Relaxed structures from a DFT study of these cases:
- the reaction W* + CO(g) → W(CO)* at the added W atom (originally bonded to 4 W) on W(110) with an adatom
- the reaction W(CO)* → W(CO)(g) at the added W atom (originally bonded to 4 W) on W(110) with an adatom
- the reaction W* + CO(g) → W(CO)(g) at the added W atom (originally bonded to 4 W) on W(110) with an adatom
- the etch reaction W(s) + CO(g) → W(CO)(g) of bulk W (Im-3m)
- the added W atom (originally bonded to 4 W) carrying 1 CO on W(110) with an adatom

They can include metastable forms and reference structures, such as a clean host or a free molecule. Learned potentials proposed many of the starting structures, and made any amorphous part.

A slab (W76), relaxed in r2SCAN+rVV10 with the first 25 atoms held:
76
Lattice="15.8066 0 0 7.9033 11.1769 0 0 0 25" pbc="T T F"
W 0 0 6
W 3.161 0 6
W 6.323 0 6
W 9.484 0 6
W 12.645 0 6
W 1.581 2.235 6
W 4.742 2.235 6
W 7.903 2.235 6
W 11.065 2.235 6
W 14.226 2.235 6
W 3.161 4.471 6
W 6.323 4.471 6
W 9.484 4.471 6
W 12.645 4.471 6
W 15.807 4.471 6
W 4.742 6.706 6
W 7.903 6.706 6
W 11.065 6.706 6
W 14.226 6.706 6
W 17.387 6.706 6
W 6.323 8.941 6
W 9.484 8.941 6
W 12.645 8.941 6
W 15.807 8.941 6
W 18.968 8.941 6
W 7.871 4.471 8.135
W 11.065 4.471 8.144
W 14.257 4.471 8.135
W 11.064 0.011 8.178
W 3.161 2.235 8.175
W 6.317 2.227 8.17
W 9.476 2.233 8.17
W 12.653 2.233 8.169
W 15.811 2.226 8.169
W 4.735 4.471 8.174
W 17.394 4.471 8.174
W 6.317 6.715 8.17
W 9.476 6.709 8.17
W 12.653 6.708 8.17
W 15.811 6.715 8.17
W 18.968 6.706 8.175
W 7.902 8.944 8.17
W 11.064 8.931 8.178
W 14.226 8.944 8.17
W 17.386 8.944 8.169
W 20.549 8.944 8.169
W 9.483 11.174 8.169
W 12.646 11.174 8.169
W 15.806 11.175 8.17
W 22.13 11.174 8.17
W 9.495 0.007 10.345
W 12.634 0.007 10.345
W 1.586 2.226 10.342
W 4.736 2.226 10.342
W 7.895 2.2 10.337
W 14.234 2.2 10.337
W 3.161 4.471 10.342
W 6.321 4.471 10.307
W 9.447 4.471 10.341
W 12.682 4.47 10.341
W 15.809 4.471 10.307
W 7.895 6.742 10.337
W 14.234 6.742 10.337
W 17.393 6.716 10.342
W 20.543 6.715 10.342
W 9.495 8.934 10.345
W 12.634 8.934 10.345
W 18.968 8.945 10.337
W 15.815 8.952 10.348
W 22.121 8.952 10.348
W 7.911 11.166 10.348
W 11.065 11.174 10.337
W 14.218 11.166 10.348
W 11.065 2.297 10.454
W 11.064 6.644 10.455
W 11.064 4.47 12.171

A slab (COW76), relaxed in r2SCAN+rVV10 with the first 25 atoms held:
78
Lattice="15.8066 0 0 7.9033 11.1769 0 0 0 25" pbc="T T F"
W 0 0 6
W 3.161 0 6
W 6.323 0 6
W 9.484 0 6
W 12.645 0 6
W 1.581 2.235 6
W 4.742 2.235 6
W 7.903 2.235 6
W 11.065 2.235 6
W 14.226 2.235 6
W 3.161 4.471 6
W 6.323 4.471 6
W 9.484 4.471 6
W 12.645 4.471 6
W 15.807 4.471 6
W 4.742 6.706 6
W 7.903 6.706 6
W 11.065 6.706 6
W 14.226 6.706 6
W 17.387 6.706 6
W 6.323 8.941 6
W 9.484 8.941 6
W 12.645 8.941 6
W 15.807 8.941 6
W 18.968 8.941 6
W 6.298 2.222 8.142
W 7.859 4.459 8.134
W 11.066 4.478 8.146
W 14.247 4.473 8.147
W 7.899 0.006 8.189
W 11.063 0.006 8.174
W 3.152 2.236 8.171
W 9.476 2.233 8.166
W 12.663 2.232 8.156
W 15.815 2.228 8.173
W 4.729 4.475 8.172
W 17.393 4.471 8.175
W 6.315 6.719 8.166
W 9.48 6.71 8.168
W 12.653 6.709 8.181
W 15.809 6.712 8.171
W 18.966 6.709 8.176
W 7.905 8.944 8.166
W 11.07 8.932 8.179
W 14.227 8.942 8.171
W 17.384 8.947 8.173
W 20.548 8.944 8.167
W 9.487 11.173 8.172
W 12.647 11.171 8.17
W 22.135 11.171 8.168
W 1.587 2.227 10.343
W 4.768 2.224 10.326
W 14.242 2.198 10.328
W 3.162 4.471 10.342
W 6.311 4.482 10.299
W 9.44 4.495 10.305
W 15.805 4.473 10.314
W 7.897 6.745 10.328
W 14.229 6.743 10.346
W 17.394 6.709 10.342
W 20.536 6.722 10.344
W 9.498 8.934 10.342
W 22.127 8.947 10.346
W 15.818 8.953 10.346
W 18.96 8.956 10.337
W 7.917 11.162 10.348
W 11.067 11.175 10.336
W 14.23 11.165 10.35
W 20.551 11.164 10.342
W 9.501 0.006 10.374
W 11.108 2.247 10.385
W 7.909 2.254 10.44
W 12.679 4.463 10.369
W 12.635 8.927 10.353
W 11.066 6.654 10.477
C 9.363 2.667 11.872
W 10.958 4.309 12.206
O 9.716 2.885 13.104

A slab (COW76), relaxed in r2SCAN+rVV10 with the first 25 atoms held:
78
Lattice="15.8066 0 0 7.9033 11.1769 0 0 0 25" pbc="T T F"
W 0 0 6
W 3.161 0 6
W 6.323 0 6
W 9.484 0 6
W 12.645 0 6
W 1.581 2.235 6
W 4.742 2.235 6
W 7.903 2.235 6
W 11.065 2.235 6
W 14.226 2.235 6
W 3.161 4.471 6
W 6.323 4.471 6
W 9.484 4.471 6
W 12.645 4.471 6
W 15.807 4.471 6
W 4.742 6.706 6
W 7.903 6.706 6
W 11.065 6.706 6
W 14.226 6.706 6
W 17.387 6.706 6
W 6.323 8.941 6
W 9.484 8.941 6
W 12.645 8.941 6
W 15.807 8.941 6
W 18.968 8.941 6
W 7.879 4.475 8.137
W 14.25 4.475 8.137
W 1.577 0.001 8.168
W 4.745 0.001 8.169
W 11.065 0.013 8.186
W 3.161 2.236 8.176
W 6.325 2.23 8.172
W 9.475 2.239 8.168
W 12.654 2.239 8.168
W 15.804 2.229 8.172
W 4.736 4.469 8.174
W 11.064 4.465 8.158
W 17.393 4.469 8.174
W 6.321 6.712 8.169
W 9.48 6.707 8.171
W 12.65 6.707 8.171
W 15.808 6.712 8.169
W 18.968 6.705 8.175
W 7.904 8.942 8.168
W 11.065 8.935 8.175
W 14.225 8.942 8.168
W 17.385 8.94 8.163
W 20.55 8.94 8.163
W 15.81 11.172 8.17
W 22.126 11.172 8.17
W 3.161 -0.001 10.338
W 1.593 2.226 10.345
W 4.729 2.226 10.345
W 7.876 2.215 10.318
W 14.253 2.215 10.318
W 3.161 4.47 10.346
W 6.322 4.476 10.31
W 15.807 4.476 10.31
W 7.902 6.738 10.338
W 14.228 6.739 10.338
W 17.391 6.709 10.341
W 20.545 6.708 10.341
W 9.494 8.936 10.344
W 12.635 8.936 10.344
W 15.809 8.945 10.344
W 18.968 8.943 10.332
W 22.126 8.945 10.344
W 20.557 11.15 10.344
W 7.92 11.166 10.343
W 14.209 11.166 10.343
W 17.379 11.15 10.344
W 9.466 4.477 10.361
W 12.663 4.477 10.361
W 11.064 6.668 10.441
W 11.065 2.209 10.549
W 11.066 4.425 12.239
C 11.068 2.264 12.523
O 11.069 2.626 13.683

A slab (COW76), relaxed in r2SCAN+rVV10 with the first 25 atoms held:
78
Lattice="15.8066 0 0 7.9033 11.1769 0 0 0 25" pbc="T T F"
W 0 0 6
W 3.161 0 6
W 6.323 0 6
W 9.484 0 6
W 12.645 0 6
W 1.581 2.235 6
W 4.742 2.235 6
W 7.903 2.235 6
W 11.065 2.235 6
W 14.226 2.235 6
W 3.161 4.471 6
W 6.323 4.471 6
W 9.484 4.471 6
W 12.645 4.471 6
W 15.807 4.471 6
W 4.742 6.706 6
W 7.903 6.706 6
W 11.065 6.706 6
W 14.226 6.706 6
W 17.387 6.706 6
W 6.323 8.941 6
W 9.484 8.941 6
W 12.645 8.941 6
W 15.807 8.941 6
W 18.968 8.941 6
W 7.872 4.491 8.145
W 11.075 4.467 8.145
W 14.254 4.472 8.146
W 6.306 6.711 8.15
W 1.577 0 8.164
W 4.743 0.001 8.166
W 11.07 0.004 8.179
W 14.228 0.001 8.168
W 3.164 2.235 8.173
W 6.318 2.227 8.163
W 9.477 2.226 8.158
W 12.659 2.236 8.173
W 15.812 2.232 8.166
W 4.733 4.469 8.173
W 17.397 4.472 8.172
W 9.473 6.704 8.174
W 12.668 6.711 8.156
W 15.816 6.715 8.172
W 18.962 6.707 8.171
W 7.901 8.923 8.192
W 11.065 8.935 8.177
W 14.228 8.945 8.17
W 17.39 8.943 8.173
W 20.553 8.946 8.173
W 15.807 11.172 8.164
W 3.163 0.014 10.342
W 1.582 2.233 10.338
W 4.735 2.223 10.343
W 7.9 2.199 10.327
W 14.212 2.216 10.341
W 9.464 4.405 10.31
W 3.164 4.474 10.338
W 6.321 4.475 10.292
W 15.796 4.474 10.314
W 4.762 6.717 10.331
W 14.23 6.733 10.336
W 17.392 6.716 10.344
W 6.324 8.945 10.338
W 18.969 8.938 10.339
W 9.504 9 10.327
W 12.648 8.955 10.341
W 14.22 11.173 10.345
W 17.398 11.171 10.344
W 12.641 0.005 10.356
W 15.805 0.008 10.351
W 11.07 2.241 10.44
W 12.649 4.49 10.374
W 11.069 6.717 10.41
W 15.815 8.952 10.352
W 7.945 6.687 10.553
C 9.703 6.04 11.892
W 10.988 4.413 12.237
O 8.607 6.584 12.456

A slab (COW76), relaxed in r2SCAN+rVV10 with the first 25 atoms held:
78
Lattice="15.8066 0 0 7.9033 11.1769 0 0 0 25" pbc="T T F"
W 0 0 6
W 3.161 0 6
W 6.323 0 6
W 9.484 0 6
W 12.645 0 6
W 1.581 2.235 6
W 4.742 2.235 6
W 7.903 2.235 6
W 11.065 2.235 6
W 14.226 2.235 6
W 3.161 4.471 6
W 6.323 4.471 6
W 9.484 4.471 6
W 12.645 4.471 6
W 15.807 4.471 6
W 4.742 6.706 6
W 7.903 6.706 6
W 11.065 6.706 6
W 14.226 6.706 6
W 17.387 6.706 6
W 6.323 8.941 6
W 9.484 8.941 6
W 12.645 8.941 6
W 15.807 8.941 6
W 18.968 8.941 6
W 7.88 4.474 8.141
W 14.249 4.474 8.141
W 1.579 0 8.169
W 4.744 0 8.169
W 11.065 0.005 8.175
W 3.161 2.236 8.174
W 6.324 2.229 8.171
W 9.478 2.236 8.17
W 12.652 2.236 8.17
W 15.806 2.229 8.171
W 4.736 4.47 8.173
W 11.065 4.464 8.157
W 17.393 4.47 8.173
W 6.32 6.713 8.168
W 9.481 6.708 8.172
W 12.648 6.708 8.172
W 15.809 6.713 8.168
W 18.968 6.704 8.173
W 7.903 8.944 8.169
W 11.065 8.938 8.171
W 14.226 8.944 8.169
W 17.386 8.939 8.166
W 20.55 8.939 8.166
W 15.808 11.174 8.168
W 22.128 11.174 8.168
W 1.585 2.227 10.341
W 4.737 2.227 10.341
W 7.895 2.202 10.331
W 14.234 2.202 10.331
W 3.161 4.471 10.342
W 6.327 4.474 10.309
W 15.802 4.475 10.309
W 7.896 6.735 10.342
W 14.234 6.735 10.343
W 17.391 6.711 10.343
W 20.545 6.711 10.343
W 9.493 8.939 10.34
W 12.636 8.938 10.34
W 15.811 8.945 10.344
W 18.968 8.937 10.335
W 22.125 8.946 10.344
W 7.911 11.17 10.346
W 11.064 11.175 10.338
W 14.218 11.17 10.346
W 17.392 11.165 10.34
W 20.544 11.165 10.34
W 9.457 4.479 10.367
W 12.672 4.48 10.366
W 11.065 6.673 10.397
W 11.065 2.26 10.467
W 11.065 4.166 12.252
C 11.048 2.448 13.359
O 11.034 1.485 13.992

A slab (W75), relaxed in r2SCAN+rVV10 with the first 25 atoms held:
75
Lattice="15.8066 0 0 7.9033 11.1769 0 0 0 25" pbc="T T F"
W 0 0 6
W 3.161 0 6
W 6.323 0 6
W 9.484 0 6
W 12.645 0 6
W 1.581 2.235 6
W 4.742 2.235 6
W 7.903 2.235 6
W 11.065 2.235 6
W 14.226 2.235 6
W 3.161 4.471 6
W 6.323 4.471 6
W 9.484 4.471 6
W 12.645 4.471 6
W 15.807 4.471 6
W 4.742 6.706 6
W 7.903 6.706 6
W 11.065 6.706 6
W 14.226 6.706 6
W 17.387 6.706 6
W 6.323 8.941 6
W 9.484 8.941 6
W 12.645 8.941 6
W 15.807 8.941 6
W 18.968 8.941 6
W 1.581 0 8.168
W 4.742 0 8.168
W 7.903 0 8.168
W 11.065 0 8.168
W 14.226 0 8.169
W 3.161 2.236 8.168
W 6.323 2.235 8.168
W 9.484 2.236 8.168
W 12.645 2.235 8.169
W 15.806 2.235 8.169
W 4.742 4.471 8.168
W 7.903 4.471 8.168
W 11.065 4.471 8.169
W 14.226 4.471 8.168
W 17.387 4.471 8.168
W 6.323 6.706 8.168
W 9.484 6.706 8.168
W 12.645 6.706 8.169
W 15.807 6.706 8.168
W 18.968 6.706 8.169
W 7.903 8.942 8.168
W 11.064 8.942 8.168
W 14.226 8.941 8.169
W 17.387 8.942 8.168
W 20.549 8.942 8.168
W 0 0 10.337
W 3.161 0 10.336
W 6.323 0 10.337
W 9.484 0 10.337
W 12.645 0 10.338
W 1.581 2.236 10.337
W 4.742 2.236 10.337
W 7.903 2.236 10.337
W 11.064 2.235 10.336
W 14.226 2.234 10.337
W 3.161 4.47 10.337
W 6.323 4.47 10.337
W 9.484 4.472 10.337
W 12.645 4.471 10.336
W 15.807 4.471 10.337
W 4.742 6.705 10.336
W 7.903 6.706 10.336
W 11.065 6.706 10.337
W 14.226 6.707 10.338
W 17.387 6.706 10.337
W 6.323 8.943 10.337
W 9.484 8.941 10.337
W 12.645 8.941 10.337
W 15.807 8.941 10.337
W 18.968 8.942 10.336
